Simulation summary

r²SCAN+rVV10 run on MgSr2P2 in No. 36 finished: density = 3.26 g/cm³, energy above competing phases = -26 meV/atom, cohesive energy = 3.80 eV/atom
r²SCAN+U run on VOsTi4Na2O14 in No. 160 finished: density = 4.95 g/cm³, states at Fermi level = 0.061 per eV per atom